| Compound | Symmetry | Case | Functional | Result |
|---|---|---|---|---|
| AlZnCuCo | Cmm2, no. 35 | - | DFT-r2SCAN | average volume per atom 12.1 Å3/atom |
| Sc3WO | Pm-3m | on the lattice of Sc3NbO | SCAN+rVV10 | average DOS within approximately ±0.2 eV of the Fermi level 0.590 states/eV per atom |